DFT results

[DFT-PBEsol] Pd3Ni5Ge2Si2 [P3m1]: ΔH_f = -0.44 eV/atom
[DFT-PBEsol] WMo₂ intermetallic [P3̄m1, #164], biaxially strained by +1% in the (0001) plane, cell otherwise fixed (remark: without LO-TO splitting): highest phonon wavenumber at q = 0 (without LO–TO splitting) = 230 cm-1